First-principles data

[rev-vdW-DF2] solid Pd(C10H5F7NO)2 (C10H5F7NO has SMILES [O-]C(=Cc1ccccn1)C(F)(F)C(F)(F)C(F)(F)F), molecular crystal, space group P21/c, 2 formula units per primitive cell: mean bond length ⟨d(Pd–O)⟩ = 2.000 Å, mean bond length ⟨d(Pd–N)⟩ = 2.045 Å, shortest F···H contact between neighbouring molecules = 2.42 Å, shortest C···H contact between neighbouring molecules = 2.76 Å, shortest N···C contact between neighbouring molecules = 3.28 Å, shortest Pd···C contact between neighbouring molecules = 3.45 Å